Relaxed structures from a DFT study of interstitial He at the intrinsic stacking fault on (111) in ZnS (F-43m)

They can include metastable forms and reference structures, such as a clean host or a free molecule. Learned potentials proposed many of the starting structures, and made any amorphous part.

A guest at one site (HeS96Zn96), relaxed in r2SCAN:
193
Lattice="11.4345 -6.6017 0 0 13.2034 0 0 0 24.9151" pbc="T T T"
S 5.716 -3.3 2.325
S 9.528 -3.301 2.325
S 3.81 0 2.327
S 7.623 0 2.327
S 1.904 3.301 2.327
S 5.716 3.301 2.327
S 9.527 3.301 2.325
S -0.001 6.602 2.325
S 3.81 6.603 2.327
S 7.621 6.602 2.325
S 11.432 6.602 2.327
S 1.904 9.904 2.325
Zn 7.622 -4.401 3.101
Zn 11.433 -4.401 3.103
Zn 1.904 -1.1 3.103
Zn 5.716 -1.1 3.103
Zn 9.529 -1.101 3.102
Zn 3.81 2.201 3.104
Zn 7.622 2.201 3.103
Zn 11.433 2.201 3.101
Zn 1.905 5.502 3.103
Zn 5.716 5.502 3.103
Zn 9.526 5.501 3.102
Zn 3.81 8.804 3.102
S 7.622 -4.401 5.434
S 1.904 -1.099 5.437
S 5.716 -1.099 5.437
S 9.528 -1.1 5.436
S -0.001 2.201 5.437
S 3.81 2.201 5.437
S 7.621 2.201 5.437
S 11.433 2.201 5.434
S 1.905 5.502 5.437
S 5.716 5.502 5.437
S 9.526 5.501 5.436
S 3.81 8.804 5.436
Zn 9.527 -5.501 6.211
Zn 3.81 -2.199 6.214
Zn 7.622 -2.2 6.211
Zn 1.905 1.101 6.214
Zn 5.716 1.101 6.214
Zn 9.528 1.101 6.211
Zn -0.001 4.401 6.214
Zn 3.81 4.401 6.214
Zn 7.621 4.401 6.214
Zn 11.433 4.401 6.211
Zn 1.904 7.703 6.211
Zn 5.716 7.703 6.211
S 9.527 -5.501 8.544
S 3.81 -2.2 8.547
S 7.622 -2.2 8.544
S 11.433 -2.2 8.547
S 1.904 1.101 8.548
S 5.716 1.101 8.548
S 9.528 1.101 8.544
S 3.81 4.402 8.548
S 7.621 4.402 8.547
S 11.433 4.401 8.544
S 1.904 7.703 8.544
S 5.716 7.703 8.544
Zn 5.717 -3.301 9.326
Zn 9.526 -3.301 9.326
Zn 3.81 0 9.33
Zn 7.623 0 9.326
Zn 11.433 0.002 9.326
Zn 1.904 3.301 9.331
Zn 5.716 3.301 9.33
Zn 9.528 3.301 9.326
Zn 3.81 6.603 9.326
Zn 7.622 6.603 9.326
Zn 11.432 6.602 9.326
Zn 1.904 9.903 9.326
S 5.718 -3.302 11.663
S 9.525 -3.302 11.663
S 3.81 0.001 11.668
S 7.625 -0.001 11.663
S 11.433 0.003 11.663
S 1.904 3.301 11.668
S 5.716 3.301 11.668
S 9.53 3.3 11.663
S 3.81 6.606 11.663
S 7.622 6.605 11.663
S 11.43 6.6 11.663
S 1.902 9.902 11.663
Zn 9.528 -5.501 12.45
Zn 7.622 -2.2 12.45
Zn 11.43 -2.198 12.438
Zn 9.527 1.101 12.45
Zn 7.624 4.403 12.438
Zn 11.433 4.402 12.45
Zn 1.904 7.702 12.45
Zn 5.716 7.702 12.45
Zn 3.81 11 12.438
Zn 1.899 1.098 12.451
Zn 5.721 1.098 12.451
Zn 3.81 4.408 12.451
S 9.529 -5.497 14.788
S 7.618 -2.2 14.788
S 11.405 -2.184 14.777
S 1.896 1.096 14.782
S 5.724 1.096 14.782
S 9.525 1.104 14.788
S 3.81 4.412 14.782
S 7.65 4.418 14.777
S 1.902 7.699 14.788
S 5.718 7.699 14.788
S 0.003 11.003 14.788
S 3.81 10.971 14.777
Zn 3.81 -0.057 15.549
Zn 1.855 3.33 15.549
Zn 5.765 3.33 15.549
Zn 9.516 -3.302 15.572
Zn -0.001 0.001 15.568
Zn 7.621 0.001 15.568
Zn 11.429 0.011 15.572
Zn 9.539 3.3 15.572
Zn 3.81 6.602 15.568
Zn 7.626 6.613 15.572
Zn 1.897 9.894 15.572
Zn 5.723 9.894 15.572
He 3.81 2.201 16.35
S 9.525 -3.3 17.904
S 0 0.001 17.904
S 3.81 -0.011 17.912
S 7.62 0.001 17.903
S 11.431 0.002 17.904
S 1.894 3.307 17.912
S 5.726 3.307 17.912
S 9.53 3.302 17.904
S 3.81 6.6 17.904
S 7.624 6.604 17.904
S 1.904 9.9 17.904
S 5.716 9.9 17.904
Zn 7.621 -4.401 18.684
Zn 11.431 -4.398 18.684
Zn 5.715 -1.103 18.684
Zn 9.524 -1.098 18.681
Zn 3.81 2.201 18.743
Zn 7.624 2.203 18.684
Zn 11.433 2.201 18.684
Zn 1.901 5.502 18.684
Zn 5.719 5.502 18.684
Zn 9.53 5.504 18.681
Zn 3.81 8.8 18.681
Zn 1.905 12.101 18.684
S 7.622 -4.401 21.018
S 11.431 -4.402 21.019
S 5.718 -1.101 21.019
S 9.528 -1.1 21.016
S 7.624 2.2 21.019
S 11.433 2.201 21.018
S 1.904 5.504 21.019
S 5.716 5.504 21.019
S 9.526 5.501 21.016
S 3.81 8.804 21.016
S 1.902 12.102 21.019
S 3.81 2.201 21.053
Zn 3.81 -2.199 21.795
Zn 7.624 -2.201 21.796
Zn 1.895 1.095 21.804
Zn 5.726 1.095 21.804
Zn 9.529 1.099 21.796
Zn -0.001 4.401 21.795
Zn 3.81 4.413 21.804
Zn 7.621 4.401 21.795
Zn 11.431 4.401 21.795
Zn 1.905 7.705 21.796
Zn 5.715 7.705 21.796
Zn 9.526 7.701 21.796
S 3.81 -2.2 24.129
S 7.623 -2.2 24.13
S 1.902 1.1 24.136
S 5.718 1.1 24.136
S 9.528 1.1 24.13
S -0.001 4.401 24.129
S 3.81 4.404 24.136
S 7.621 4.401 24.129
S 11.432 4.401 24.13
S 1.905 7.704 24.13
S 5.715 7.704 24.13
S 9.526 7.702 24.13
Zn 5.716 -3.299 24.906
Zn 9.528 -3.301 24.906
Zn 3.81 0 24.908
Zn 7.624 -0.001 24.909
Zn 1.903 3.302 24.908
Zn 5.717 3.302 24.908
Zn 9.527 3.301 24.906
Zn 0 6.602 24.906
Zn 3.81 6.605 24.909
Zn 7.62 6.602 24.906
Zn 11.43 6.601 24.909
Zn 1.904 9.904 24.906

A guest at one site (HeS96Zn96), relaxed in r2SCAN:
193
Lattice="11.4345 -6.6017 0 0 13.2034 0 0 0 24.9151" pbc="T T T"
He 11.433 -4.401 0.769
S 5.713 -3.3 2.326
S 9.518 -3.295 2.333
S 3.809 0.001 2.325
S 7.62 0.002 2.325
S 1.914 3.307 2.333
S 5.719 3.302 2.325
S 9.527 3.298 2.326
S -0.001 6.6 2.324
S 3.813 6.604 2.325
S 7.624 6.603 2.324
S 1.905 9.9 2.325
S -0.001 13.192 2.333
Zn 7.62 -4.399 3.105
Zn 5.713 -1.098 3.102
Zn 9.525 -1.1 3.105
Zn 3.812 2.203 3.105
Zn 7.622 2.201 3.105
Zn 1.908 5.502 3.105
Zn 5.719 5.503 3.102
Zn 9.529 5.499 3.105
Zn -0.001 8.799 3.102
Zn 3.81 8.802 3.105
Zn 1.903 12.1 3.105
Zn -0.001 2.201 3.164
S 1.907 -1.101 5.44
S 5.717 -1.101 5.437
S 9.528 -1.098 5.44
S 3.813 2.2 5.44
S 7.622 2.201 5.439
S 1.905 5.504 5.44
S 5.715 5.501 5.437
S 9.526 5.5 5.44
S -0.001 8.804 5.437
S 3.81 8.802 5.439
S 7.62 8.801 5.44
S -0.001 2.201 5.474
Zn 3.813 -2.201 6.217
Zn 7.623 -2.201 6.216
Zn 1.914 1.095 6.225
Zn 5.718 1.099 6.217
Zn 9.528 1.103 6.217
Zn -0.001 4.413 6.225
Zn 3.81 4.401 6.216
Zn 7.62 4.401 6.217
Zn 1.904 7.704 6.217
Zn 5.715 7.701 6.217
Zn 9.518 7.697 6.225
Zn -0.001 11.004 6.216
S 7.622 -2.2 8.55
S 3.81 4.401 8.55
S -0.001 11.003 8.55
S 3.812 -2.201 8.55
S 1.907 1.099 8.556
S 5.717 1.1 8.55
S 9.528 1.102 8.55
S -0.001 4.404 8.556
S 7.621 4.401 8.55
S 1.905 7.703 8.55
S 5.715 7.701 8.55
S 9.526 7.701 8.556
Zn 5.717 -3.301 9.332
Zn 9.527 -3.3 9.333
Zn 3.813 -0.001 9.335
Zn 7.623 0 9.332
Zn 1.906 3.302 9.334
Zn 5.716 3.3 9.332
Zn 9.527 3.302 9.332
Zn -0.001 6.605 9.335
Zn 3.81 6.602 9.332
Zn 7.619 6.6 9.335
Zn 1.905 9.904 9.332
Zn -0.001 13.202 9.334
S 5.717 -3.301 11.67
S 9.527 -3.301 11.671
S -0.001 0 11.671
S 3.811 0 11.671
S 7.622 0 11.67
S 1.905 3.301 11.671
S 5.716 3.301 11.67
S 9.528 3.301 11.67
S -0.001 6.603 11.671
S 3.81 6.602 11.67
S 7.621 6.601 11.671
S 1.905 9.903 11.67
Zn 9.528 -5.501 12.453
Zn 3.811 -2.201 12.453
Zn 7.622 -2.2 12.453
Zn 1.905 1.1 12.453
Zn 5.717 1.101 12.453
Zn 9.527 1.101 12.453
Zn -0.001 4.401 12.453
Zn 3.811 4.401 12.453
Zn 7.622 4.401 12.453
Zn 1.905 7.703 12.453
Zn 5.716 7.702 12.453
Zn -0.001 11.003 12.453
S 9.528 -5.501 14.789
S 3.81 -2.201 14.79
S 7.622 -2.2 14.79
S 1.904 1.101 14.789
S 5.716 1.101 14.79
S 9.527 1.1 14.79
S -0.001 4.401 14.789
S 3.811 4.401 14.79
S 7.622 4.401 14.79
S 1.905 7.702 14.79
S 5.716 7.702 14.79
S -0.001 11.003 14.79
Zn 5.716 -3.301 15.568
Zn 9.528 -3.301 15.568
Zn -0.001 0 15.568
Zn 3.81 0 15.567
Zn 7.622 0 15.568
Zn 1.905 3.301 15.568
Zn 5.716 3.301 15.568
Zn 9.528 3.301 15.568
Zn -0.001 6.602 15.566
Zn 3.811 6.602 15.568
Zn 7.622 6.602 15.566
Zn 1.905 9.902 15.568
S 5.715 -3.3 17.901
S 9.528 -3.301 17.901
S -0.001 0.001 17.901
S 3.809 0.001 17.899
S 7.621 0.001 17.901
S 1.904 3.301 17.901
S 5.717 3.302 17.901
S 9.528 3.3 17.901
S -0.001 6.6 17.899
S 3.811 6.602 17.901
S 7.623 6.603 17.899
S 1.904 9.902 17.901
Zn 7.622 -4.4 18.676
Zn 1.904 -1.101 18.676
Zn 5.714 -1.099 18.676
Zn 9.527 -1.1 18.676
Zn -0.001 2.201 18.681
Zn 3.811 2.201 18.676
Zn 7.622 2.201 18.679
Zn 1.905 5.501 18.676
Zn 5.718 5.503 18.676
Zn 9.528 5.501 18.676
Zn -0.001 8.8 18.676
Zn 3.81 8.802 18.679
S 7.621 -4.399 21.01
S 11.433 -4.401 21.014
S 5.71 -1.097 21.01
S 9.526 -1.1 21.01
S 3.811 2.202 21.01
S 7.622 2.201 21.013
S 1.906 5.501 21.01
S 5.722 5.505 21.01
S 9.529 5.5 21.01
S -0.001 8.796 21.01
S 3.81 8.802 21.013
S 1.904 12.102 21.01
Zn 7.617 -2.197 21.777
Zn 1.907 1.099 21.79
Zn 5.715 1.103 21.791
Zn 9.526 1.098 21.791
Zn -0.001 4.404 21.79
Zn 3.816 4.404 21.778
Zn 7.624 4.401 21.791
Zn 1.906 7.7 21.791
Zn 5.717 7.705 21.791
Zn 9.525 7.701 21.79
Zn -0.001 10.997 21.777
Zn 3.808 11.003 21.791
S 7.594 -2.184 24.114
S 11.433 -2.191 24.118
S 1.913 1.095 24.118
S 5.714 1.104 24.125
S 9.526 1.097 24.125
S 3.838 4.417 24.114
S 7.626 4.401 24.125
S 11.433 4.369 24.114
S 1.907 7.699 24.125
S 5.718 7.706 24.125
S 9.519 7.697 24.118
S 3.806 11.003 24.125
Zn 9.479 -3.272 24.885
Zn 3.81 0 24.903
Zn 7.617 0.011 24.908
Zn 1.954 3.329 24.885
Zn 5.727 3.3 24.908
Zn 9.521 3.292 24.908
Zn 11.433 6.545 24.885
Zn -0.001 6.601 24.903
Zn 3.815 6.612 24.908
Zn 7.622 6.602 24.903
Zn 1.911 9.893 24.908
Zn 5.705 9.901 24.908

A guest at one site (HeS96Zn96), relaxed in r2SCAN:
193
Lattice="11.4345 -6.6017 0 0 13.2034 0 0 0 24.9151" pbc="T T T"
Zn 7.666 -0.021 0.005
Zn 3.815 6.649 0.005
Zn 11.398 6.58 0.005
S 5.722 -3.295 2.323
S 9.535 -3.301 2.324
S 3.816 0.003 2.328
S 7.637 -0.003 2.335
S 1.91 3.303 2.328
S 5.722 3.303 2.327
S 9.531 3.301 2.324
S 0.008 6.603 2.323
S 3.816 6.616 2.335
S 7.624 6.604 2.323
S 11.429 6.598 2.336
S 1.909 9.909 2.323
Zn 7.627 -4.398 3.1
Zn 1.908 -1.096 3.103
Zn 5.724 -1.096 3.103
Zn 9.542 -1.103 3.108
Zn 0.004 2.2 3.103
Zn 3.816 2.204 3.104
Zn 7.628 2.201 3.103
Zn 1.913 5.506 3.103
Zn 5.719 5.506 3.103
Zn 9.525 5.499 3.108
Zn 0.004 8.805 3.1
Zn 3.816 8.815 3.108
S 7.629 -4.397 5.434
S 1.911 -1.096 5.437
S 5.724 -1.096 5.437
S 9.538 -1.098 5.44
S 0.006 2.204 5.437
S 3.817 2.204 5.437
S 7.629 2.204 5.437
S 1.913 5.505 5.437
S 5.723 5.505 5.437
S 9.532 5.503 5.44
S 0.006 8.806 5.434
S 3.817 8.81 5.44
Zn 9.534 -5.498 6.212
Zn 3.818 -2.194 6.216
Zn 7.63 -2.197 6.212
Zn 1.912 1.104 6.214
Zn 5.724 1.104 6.214
Zn 9.536 1.104 6.212
Zn 0.009 4.404 6.215
Zn 3.818 4.405 6.214
Zn 7.627 4.404 6.216
Zn 1.912 7.707 6.212
Zn 5.724 7.707 6.212
Zn 0.006 11.006 6.212
S 9.535 -5.497 8.546
S 3.818 -2.196 8.548
S 7.63 -2.197 8.546
S 1.912 1.104 8.547
S 5.724 1.105 8.547
S 9.536 1.104 8.546
S 0.008 4.405 8.548
S 3.818 4.405 8.547
S 7.629 4.405 8.548
S 1.912 7.706 8.546
S 5.725 7.707 8.546
S 0.007 11.007 8.546
Zn 5.725 -3.297 9.328
Zn 9.536 -3.297 9.327
Zn 0.007 0.004 9.327
Zn 3.819 0.005 9.328
Zn 7.631 0.004 9.327
Zn 1.913 3.305 9.328
Zn 5.724 3.305 9.329
Zn 9.536 3.305 9.327
Zn 0.007 6.607 9.328
Zn 3.819 6.607 9.327
Zn 7.63 6.606 9.328
Zn 1.912 9.907 9.328
S 5.725 -3.297 11.665
S 9.535 -3.297 11.664
S 0.006 0.004 11.665
S 3.819 0.004 11.665
S 7.631 0.004 11.664
S 1.913 3.305 11.665
S 5.725 3.305 11.665
S 9.537 3.305 11.664
S 0.007 6.607 11.665
S 3.819 6.607 11.664
S 7.63 6.607 11.665
S 1.912 9.906 11.665
Zn 9.536 -5.497 12.449
Zn 3.819 -2.198 12.445
Zn 7.63 -2.196 12.449
Zn 1.912 1.104 12.446
Zn 5.725 1.104 12.446
Zn 9.536 1.105 12.449
Zn 0.006 4.406 12.445
Zn 3.819 4.406 12.446
Zn 7.632 4.406 12.445
Zn 1.913 7.706 12.449
Zn 5.724 7.706 12.449
Zn 0.007 11.007 12.449
S 9.535 -5.497 14.786
S 3.818 -2.202 14.781
S 7.628 -2.197 14.786
S 1.911 1.103 14.782
S 5.724 1.104 14.782
S 9.534 1.104 14.786
S 0.002 4.407 14.781
S 3.818 4.405 14.782
S 7.633 4.407 14.781
S 1.912 7.704 14.786
S 5.724 7.705 14.786
S 0.007 11.007 14.786
Zn 5.723 -3.299 15.564
Zn 9.534 -3.297 15.564
Zn 0.007 0.004 15.564
Zn 3.818 -0.001 15.553
Zn 7.628 0.004 15.564
Zn 1.908 3.306 15.553
Zn 5.728 3.307 15.553
Zn 9.536 3.305 15.564
Zn 0.005 6.606 15.564
Zn 3.818 6.604 15.564
Zn 7.63 6.605 15.564
Zn 1.912 9.905 15.564
S 5.722 -3.3 17.898
S 9.533 -3.298 17.897
S 0.005 0.003 17.898
S 3.816 -0.006 17.884
S 7.627 0.003 17.898
S 1.903 3.308 17.884
S 5.729 3.308 17.884
S 9.534 3.304 17.898
S 0.004 6.605 17.898
S 3.816 6.603 17.898
S 7.629 6.605 17.898
S 1.911 9.904 17.898
Zn 3.816 2.203 18.626
Zn 7.628 -4.399 18.675
Zn 1.911 -1.098 18.674
Zn 5.721 -1.098 18.674
Zn 9.533 -1.098 18.676
Zn 0.005 2.204 18.674
Zn 7.628 2.204 18.674
Zn 1.91 5.504 18.674
Zn 5.723 5.504 18.674
Zn 9.534 5.504 18.676
Zn 0.005 8.805 18.675
Zn 3.816 8.804 18.676
S 3.815 2.203 20.94
S 7.627 -4.399 21.01
S 1.909 -1.102 21.009
S 5.721 -1.102 21.009
S 9.532 -1.098 21.01
S 0 2.204 21.009
S 7.63 2.204 21.009
S 1.906 5.506 21.009
S 5.724 5.505 21.009
S 9.532 5.503 21.01
S 0.004 8.804 21.009
S 3.815 8.804 21.01
Zn 9.53 -5.501 21.79
Zn 3.815 -2.2 21.789
Zn 7.628 -2.2 21.789
Zn 1.902 1.098 21.784
Zn 5.727 1.098 21.784
Zn 9.534 1.101 21.789
Zn 0.002 4.403 21.789
Zn 3.815 4.411 21.785
Zn 7.627 4.403 21.789
Zn 1.909 7.706 21.79
Zn 5.721 7.706 21.789
Zn 0.001 11.003 21.79
He 3.815 2.202 23.345
S 3.815 -2.198 24.124
S 7.638 -2.208 24.124
S 1.852 1.069 24.148
S 5.778 1.069 24.148
S 9.547 1.097 24.124
S 0.003 4.403 24.124
S 7.626 4.403 24.124
S 11.426 4.393 24.124
S 3.815 4.469 24.149
S 1.907 7.719 24.124
S 5.723 7.719 24.124
S 9.518 7.699 24.124
Zn 5.725 -3.289 24.904
Zn 9.538 -3.308 24.905
Zn 3.815 -0.004 24.91
Zn 1.903 3.305 24.91
Zn 5.725 3.305 24.909
Zn 9.525 3.293 24.905
Zn 0.015 6.603 24.904
Zn 7.615 6.603 24.904
Zn 1.904 9.914 24.904

A guest at one site (HeS96Zn96), relaxed in r2SCAN:
193
Lattice="11.4345 -6.6017 0 0 13.2034 0 0 0 24.9151" pbc="T T T"
S 5.717 -3.301 2.324
S 9.528 -3.301 2.324
S 0.001 0.001 2.322
S 3.811 0.001 2.324
S 7.621 0.001 2.322
S 1.906 3.3 2.324
S 5.716 3.3 2.324
S 9.528 3.301 2.324
S -0.001 6.602 2.324
S 3.811 6.6 2.322
S 7.623 6.602 2.324
S 1.905 9.902 2.324
Zn 7.622 -4.401 3.101
Zn 1.906 -1.1 3.101
Zn 5.716 -1.1 3.101
Zn 9.526 -1.099 3.099
Zn 0 2.201 3.101
Zn 3.811 2.201 3.105
Zn 7.622 2.201 3.101
Zn 1.905 5.501 3.101
Zn 5.717 5.501 3.101
Zn 9.53 5.503 3.099
Zn -0.001 8.802 3.101
Zn 3.811 8.8 3.099
S 7.622 -4.401 5.436
S 1.906 -1.1 5.435
S 5.716 -1.1 5.435
S 9.522 -1.097 5.432
S 0.001 2.201 5.435
S 3.811 2.201 5.438
S 7.621 2.201 5.435
S 1.905 5.5 5.435
S 5.717 5.5 5.435
S 9.534 5.505 5.432
S -0.001 8.802 5.436
S 3.811 8.796 5.432
Zn 9.529 -5.499 6.213
Zn 7.62 -2.201 6.213
Zn 11.429 -2.198 6.201
Zn 1.905 1.1 6.219
Zn 5.717 1.1 6.219
Zn 9.527 1.103 6.213
Zn 3.811 4.401 6.219
Zn 7.628 4.404 6.201
Zn 1.904 7.7 6.213
Zn 5.718 7.7 6.213
Zn 0.002 11.002 6.213
Zn 3.811 10.997 6.201
S 9.532 -5.497 8.548
S 7.617 -2.2 8.548
S 11.408 -2.186 8.536
S 9.525 1.105 8.548
S 7.649 4.416 8.536
S 1.903 7.696 8.548
S 5.719 7.696 8.548
S 0.005 11.003 8.548
S 3.811 10.972 8.536
S 1.905 1.1 8.55
S 5.717 1.1 8.55
S 3.811 4.401 8.55
Zn 9.517 -3.3 9.335
Zn 3.811 -0.053 9.316
Zn 0.002 0.001 9.329
Zn 7.62 0.001 9.329
Zn 11.427 0.009 9.335
Zn 1.859 3.328 9.316
Zn 5.763 3.327 9.316
Zn 9.539 3.302 9.335
Zn 3.811 6.599 9.329
Zn 7.629 6.61 9.335
Zn 1.901 9.892 9.335
Zn 5.721 9.893 9.335
He 3.811 2.2 10.338
S 9.521 -3.297 11.671
S 0 0 11.668
S 3.811 -0.04 11.678
S 7.622 0 11.668
S 11.427 0.004 11.671
S 1.87 3.321 11.678
S 5.752 3.321 11.678
S 9.536 3.305 11.671
S 3.811 6.601 11.668
S 7.629 6.606 11.671
S 1.905 9.894 11.671
S 5.717 9.894 11.671
Zn 1.909 1.102 12.445
Zn 5.713 1.102 12.445
Zn 3.811 4.397 12.445
Zn 9.533 -5.497 12.456
Zn 7.616 -2.199 12.456
Zn 11.414 -2.189 12.47
Zn 9.524 1.105 12.456
Zn 7.643 4.413 12.47
Zn 1.903 7.695 12.456
Zn 5.719 7.695 12.456
Zn 0.006 11.004 12.456
Zn 3.811 10.979 12.47
S 9.53 -5.499 14.793
S 7.619 -2.2 14.793
S 11.428 -2.197 14.803
S 1.907 1.101 14.786
S 5.715 1.101 14.786
S 9.526 1.103 14.793
S 3.811 4.399 14.786
S 7.628 4.404 14.803
S 1.904 7.699 14.793
S 5.718 7.699 14.793
S 0.002 11.003 14.793
S 3.811 10.996 14.803
Zn 9.524 -3.3 15.576
Zn 0.003 0.002 15.569
Zn 3.811 -0.001 15.567
Zn 7.619 0.002 15.569
Zn 11.431 0.003 15.576
Zn 1.905 3.301 15.567
Zn 5.717 3.301 15.567
Zn 9.533 3.302 15.576
Zn 3.811 6.598 15.569
Zn 7.625 6.605 15.576
Zn 1.904 9.898 15.576
Zn 5.718 9.898 15.576
S 9.527 -3.301 17.908
S 0.001 0.001 17.903
S 3.811 0 17.902
S 7.621 0.001 17.903
S 11.433 0.001 17.908
S 1.905 3.301 17.902
S 5.717 3.301 17.902
S 9.53 3.301 17.908
S 3.811 6.6 17.903
S 7.623 6.603 17.908
S 1.905 9.901 17.908
S 5.717 9.901 17.908
Zn 7.622 -4.401 18.687
Zn 1.906 -1.1 18.681
Zn 5.716 -1.1 18.681
Zn 9.527 -1.099 18.683
Zn 0 2.201 18.681
Zn 3.811 2.201 18.679
Zn 7.622 2.201 18.681
Zn 1.905 5.501 18.681
Zn 5.717 5.501 18.681
Zn 9.53 5.502 18.683
Zn -0.001 8.802 18.687
Zn 3.811 8.8 18.683
S 7.622 -4.401 21.02
S 1.906 -1.1 21.016
S 5.716 -1.1 21.016
S 9.527 -1.1 21.017
S 0 2.201 21.016
S 3.811 2.201 21.014
S 7.622 2.201 21.016
S 1.905 5.501 21.016
S 5.717 5.501 21.016
S 9.529 5.502 21.017
S -0.001 8.802 21.02
S 3.811 8.801 21.017
Zn 9.529 -5.501 21.794
Zn 3.811 -2.201 21.793
Zn 7.622 -2.2 21.794
Zn 1.906 1.101 21.792
Zn 5.716 1.101 21.792
Zn 9.527 1.1 21.794
Zn -0.001 4.401 21.793
Zn 3.811 4.401 21.792
Zn 7.623 4.401 21.793
Zn 1.905 7.701 21.794
Zn 5.716 7.701 21.794
Zn 0 11.003 21.794
S 9.529 -5.501 24.128
S 3.811 -2.201 24.128
S 7.622 -2.2 24.128
S 1.906 1.101 24.126
S 5.716 1.101 24.126
S 9.528 1.1 24.128
S -0.001 4.401 24.128
S 3.811 4.401 24.126
S 7.622 4.401 24.128
S 1.905 7.702 24.128
S 5.717 7.702 24.128
S 0 11.003 24.128
Zn 5.717 -3.301 24.905
Zn 9.528 -3.301 24.905
Zn 0 0 24.904
Zn 3.811 0 24.905
Zn 7.622 0.001 24.904
Zn 1.905 3.301 24.905
Zn 5.717 3.301 24.905
Zn 9.528 3.301 24.905
Zn -0.001 6.602 24.905
Zn 3.811 6.601 24.904
Zn 7.623 6.602 24.905
Zn 1.905 9.902 24.905
